First-principles data

r²SCAN+rVV10 predicts that the band of the antisymmetric C-H stretch of CH3 bonded to Si (6 modes per cell) at the reacting site after the step SiMe3Cl → SiMe3* + Cl* on p(2×2) asymmetric-dimer phase of bare Si(100) (1.2 nm² cell) (remark: the product may have lower forms) has a harmonic wavenumber of the band's lowest mode of 3081 cm-1 and a harmonic wavenumber of the band's highest mode of 3104 cm-1.